* CdHgSe2 (P-4m2): PET-OMat-S (machine-learned potential) lowest optical-branch frequency at the BZ center (negative for an imaginary mode) 26.68 cm^-1
* RuSi2 (Fm-3m): r²SCAN+rVV10 lowest optical-branch frequency at the BZ center (negative for an imaginary mode) 264.2 cm^-1